DFT results

Task: estimate the DFT (r2SCAN) result for Gd2Fe2I in P63/mmc, #194.
Answer: density 7.46 g/cm³, energy above competing phases 13 meV/atom, cohesive energy 4.17 eV/atom and states at Fermi level 0.67 per eV per atom

Task: estimate the DFT (r2SCAN) result for Ni8Be8H in P4/mmm.
Answer: computed band gap 0.00 eV

Task: estimate the DFT (r2SCAN) result for BaY2O4 in P2/m, #10.
Answer: net magnetic moment 0.00 μB per atom

Task: estimate the r2SCAN+rVV10 result for a (110)-oriented surface of Hg5In2Te8 in I-4m2, #119.
Answer: surface energy 0.34 J/m²